γ′-gallium selenide (R$\bar{3}$m), two-dimensional structure, 2 layers / HSE06+D3 / cleavage energy E$_{cl}$: 0.2 J m⁻²
Au6Zn8Ga (R-3), (0001) surface, 10.7 Å film / DFT (PBEsol) / DOS within ~0.2 eV of E$_F$: 0.358 states/eV per atom
MgPbBr$_4$ (P2/m), two-dimensional structure, 1 layer / rVV10 / orientationally averaged effective hole mass (harmonic average): 0.909 m_0
ordered CdS$_{0.75}$Se$_{0.25}$ (Cm) / hybrid DFT (HSE06) / calculated bandgap energy: 1.9 eV
TiCoNiZn (F$\bar{4}$3m), substitutional palladium on the cobalt site (Pd$_{Co}$), 1 in 8 / DFT (PBEsol) / DOS within ~0.4 eV of E$_F$: 0.775 states/eV per atom / spin polarization near the Fermi level: 1.69 %
Ti$_3$Ru$_2$Cu (P4/mmm), substitutional gold on the copper site (Au$_{Cu}$), 1 in 4 / optB88-vdW / DOS within ~0.4 eV of E$_F$: 0.689 states/eV per atom
Ir$_2$Cu$_3$Al$_3$ (P3m1), neutral copper monovacancy (V$_{Cu}$) (next to 4 Al, 3 Cu and 4 Ir), 32-atom cell, from the pure elements / hybrid DFT (HSE06) (remark: doubtful: it includes the strain energy of another functional's geometry) / E$_{form}$: 0.4 eV
Hf5Ge3 (P63/mcm), Al substituting for Ge, 1 in 12 / PET-MAD-S 1.6 (machine-learned potential) / substitution energy: 0.8 eV
BaPdO$_3$(100) surface (C2/m), 19.5 Å film / HISS / calculated bandgap energy: 4.0 eV
TiTaAlN (P-6m2), (11-20) surface, 6.0 Å film / HSE12s+SOC / DOS within ~0.2 eV of E$_F$: 0.433 states/eV per atom
Cu$_3$Ni$_3$Sb$_2$ (Fmmm) / MACE-MPA-0 (machine-learned potential) / Voigt–Reuss–Hill shear modulus: 42.65 GPa / E$_{VRH}$: 115.4 GPa / highest Gamma-point phonon wavenumber of the calculated cell: 203.5 cm-1 / ν (Hill average): 0.352 / longitudinal acoustic velocity (polycrystalline average): 4.510 km s⁻¹ / transverse acoustic velocity v$_T$ in polycrystalline form: 2.153 km s⁻¹
MgZn3S4 (Cm), (010) surface, 9.6 Å film / DFT (r2SCAN) / surface energy per unit area: 0.5 J m⁻²